{"formula": "interstitial-type H defect near the interface of an orthorhombic Hf0.5Zr0.5O2(100) layer on non-crystalline Al2O3", "case": "site 0.2 Å deep in the orthorhombic Hf0.5Zr0.5O2 from interface 2, bound to 1 O (charge +1) or to 1 Al (charge -1)", "xc": "HISS", "remark": "one site in one model; a metastable level in HSE06; the H stays a proton, with its electrons on the stack's own atoms; the same calculation in HSE06 missed its lab check", "transition level above valence band of orthorhombic Hf0.5Zr0.5O2 (+1/0) [eV]": 5.71}
{"formula": "O vacancy with 2 N in place of 2 O beside it near the interface of orthorhombic Hf0.5Zr0.5O2(100) on amorphous SiO2", "case": "orthorhombic Hf0.5Zr0.5O2 side, distance to interface 1 = 0.3 Å", "xc": "TASK", "remark": "one site in one model; a metastable level in HSE06; the same calculation in HSE06 missed its lab check", "transition level above valence band of orthorhombic Hf0.5Zr0.5O2 (-1/-2) [eV]": 3.38}